Simulation summary

With r2SCAN, we obtain for Hf$_{3}$ZrAu$_{4}$In$_{2}$ (No. 38) a mean bond length at the Zr site for 14-fold coordination of 3.186 Å.